Pb2CdSSe2 (I4mm) / DFT (LDA) (remark: doubtful: it includes the strain energy of another functional's geometry) / ΔH_f: -0.56 eV per atom